DFT results

second transition state in the aqueous cleavage of the Si-H bond of Si(OH)3-H by acid hydrolysis with H3O⁺, 3 further explicit waters, etchant at 1 mol/L, associative path; at this point: H transfer / B3LYP-D4/C-PCM (remark: a structure keeps a stray imaginary mode) / Si-H distance (bond to the leaving group): 1.469 Å / magnitude of the imaginary frequency: 485 cm-1
intermediate in the aqueous oxidation of the Si-H bond of SiH(SiH3)F-H (a cluster model of silicon) by peracetic acid, 3 further explicit waters, etchant at 1 mol/L, multistep oxidation; at this point: adduct / B3LYP-D4/C-PCM / Si-H distance (bond to the leaving group): 1.485 Å / Si-O distance (new bond): 1.960 Å / angle between the new bond and the bond to the leaving group: 87 degrees
the first transition state in the aqueous oxidation of the Si-H bond of Si(SiH3)2(OH)-H (a cluster model of silicon) by H2O2 with HCl, 3 further explicit waters, etchant at 1 mol/L, its parts already together, multistep oxidation; at this point: Si-O forms and H transfer / B3LYP-D4/C-PCM / Si-H distance (bond to the leaving group): 1.466 Å / magnitude of the imaginary frequency: 524 cm-1 / Si-O distance (forming bond): 2.437 Å / angle between the forming bond and the bond to the leaving group: 76 degrees
the transition state of the gas-phase insertion SiH2I2 + SiF2 → SiHF2SiHI2, singlet path / ωB97X-D3(BJ) / Si-H distance (breaking bond): 1.70 Å / Si-H Mayer bond order (breaking bond): 0.48 / Si-Si distance (forming bond): 2.31 Å / Si-Si Mayer bond order (forming bond): 0.88 / Si-H distance (forming bond): 1.79 Å / Si-H Mayer bond order (forming bond): 0.45